DFT results

the oxygen vacancy near the interface between a HfO2/SiO2 stack and Si0.75Ge0.25(001) strained to the silicon lattice (1.2 Å into the amorphous SiO2 from interface 1, the upper (001) face of Si0.75Ge0.25 against SiO2, total charge 0, reaction: Si-Si + H2 → Si-H + H-Si) was studied in HISS (remark: one path at one site in one model; not checked against measurements), where its Ea (forward) equals 2.12 eV, its reverse barrier equals 3.73 eV and its EFS − EIS equals -1.61 eV.